First-principles data

1. hexagonal AlTi2N [#194], C bound to the N vacancy, C at a site neighboring 6 Ti: r2SCAN closest C-Ti contact 2.09 Å, distance from C to the nearest ideal N lattice site (vacant) 0.00 Å